First-principles data

Within r2SCAN, one impact of a neutral 25 eV Ar atom on F-covered α-cristobalite SiO₂(101) (4.9 F atoms/nm²) (polar angle 0°, aim 0.1 Å from highest Si, trajectory clearing F at 1.3 Å above the top by 0.72 Å and Si at 0.1 Å below the top by 0.10 Å, T_slab = 0 K) (remark: not checked against measurements; one trajectory, not a mean) is found to have a lasting energy change (of the relaxed slab and whatever left it, at rest, over the untouched slab and the free projectile) of 4.04 eV. One impact of a neutral 25 eV Ne atom on Si(100)-(2×1), with one F on each dimer atom (incident along the normal, on a line that passes 1.31 Å from Si 2.5 Å below the top and 0.63 Å from Si 3.9 Å below the top, slab at 0 K) was studied in r²SCAN+rVV10 on r²SCAN geometries (remark: not checked against measurements; not converged with the k-mesh; one trajectory, not a mean), where its lasting energy change (of the relaxed slab holding the Ne and whatever left it, at rest, over the untouched slab and the free projectile) equals 7.04 eV. One impact of a neutral 35 eV Ar atom on reconstructed, unterminated β-Si₃N₄(0001) slab (impinging along the normal, 0.1 Å from the highest Si atom, its line 0.10 Å from an Si 0.6 Å down from the top and 1.66 Å from an N at the top, 0 K slab) was studied in r2SCAN (remark: not checked against measurements; one trajectory, not a mean), where its lasting energy change (of the relaxed slab and whatever left it, at rest, over the untouched slab and the free projectile) equals 0.68 eV. Within r2SCAN, one impact of a neutral 25 eV Ar atom on monoclinic HfO₂(1̄11) hydroxylated with 2.3 nm⁻² terminal and 2.3 nm⁻² bridging OH, then with 4.6 nm⁻² of the OH exchanged for Cl (normal incidence, impact parameter 0.71 Å to Cl (1.5 Å above the top) and 0.86 Å to Hf (0.8 Å below the top), slab at 0 K) (remark: not checked against measurements; an atom too slow to escape was removed all the same; one trajectory, not a mean) is found to have a lasting energy change (of the relaxed slab and whatever left it, at rest, over the untouched slab and the free projectile) of 5.21 eV. Within PBEsol on r²SCAN geometries, one impact of a neutral 5 eV Cl atom on clean (110) surface of molybdenum (perpendicular impact, aimed 0.87 Å laterally from a surface Mo atom at the very top and 0.84 Å from a deeper Mo atom 2.1 Å beneath the top, 0 K slab) (remark: not checked against measurements; one trajectory, not a mean) is found to have a lasting energy change (of the relaxed slab holding the Cl and whatever left it, at rest, over the untouched slab and the free projectile) of -4.64 eV.